LAK on r2SCAN geometries run on amorphous Ga-Zn mixed oxide with a molar Ga-to-Zn ratio of 1:2, O atom (bonded to 4 Zn at 1.96 to 2.06 Å), pristine, quenched model 3 (remark: such values missed their lab check; a learned potential made the glass) finished: electric quadrupole coupling constant C_Q of the O-17 nucleus = 2.71 MHz